Compound & Case & Theory & Remark & Initial-state ΔBE(O 1s) vs. the O mean in the defect-free film [eV] & ΔEB(O 1s, initial state) with respect to the same site in the defect-free cell [eV] \\
\hline
a-In2O3 & O atom (bonded to 4 In; 2.65 Å from the defect) at interstitial H (charge +1; as a hydroxyl; nearest metals In at 2.4 Å, In at 2.6 Å, In at 2.7 Å, In at 2.9 Å and In at 3.0 Å) & DFT (r2SCAN) & not checked against measurements; a learned potential made the glass; without the cell's charged background, about 0.2 eV higher per unit of positive charge; with the core hole its sign may differ & 0.07 & 0.03 \\
amorphous In-Ga-Zn-O (In:Ga:Zn = 3:1:1) & O atom (bonded to 3 In and 1 Ga; 3.95 Å from the defect) at an O vacancy with one H 2.9 Å away (charge -1; as H on metal; the missing O was bonded to 2 In, 1 Ga and 1 Zn; the metals nearest to the vacant site are Ga at 1.4 Å, In at 2.0 Å, In at 2.2 Å, Zn at 2.4 Å and Ga at 3.2 Å) & DFT (r2SCAN) & not checked against measurements; a learned potential made the glass; the structure isn't a minimum in HSE06; it may ionize in a larger cell; metals trap two of the electrons, and in HSE06 such forms are almost never as stable as charge +1; without the cell's charged background, about 0.2 eV higher per unit of positive charge; with the core hole its sign may differ & -0.33 & -0.14 \\
amorphous In-Ga-Zn-O (In:Ga:Zn = 2:1:3) & O atom (bonded to 2 In and 1 Zn; 2.67 Å from the defect) at an O vacancy holding one H (charge +1; as H on metal; the missing O was bonded to 3 In; nearest metals In at 2.1 Å, In at 2.2 Å, In at 2.6 Å, Ga at 2.7 Å and Ga at 3.2 Å) & DFT (r2SCAN) & not checked against measurements; a learned potential made the glass; without the cell's charged background, about 0.2 eV higher per unit of positive charge; with the core hole its sign may differ & -0.33 & 0.19 \\
amorphous In-Ga-Zn-O (In:Ga:Zn = 2:3:1) & O atom (bonded to 2 Ga and 1 Zn; 3.00 Å from the defect) at an O vacancy (charge 0; the missing O was bonded to 2 In, 1 Ga and 1 Zn; nearest metals Zn at 1.4 Å, In at 1.8 Å, In at 2.3 Å, Ga at 2.7 Å and Ga at 3.8 Å) & DFT (r2SCAN) & not checked against measurements; a learned potential made the glass; with the core hole its sign may differ & 0.18 & 0.08 \\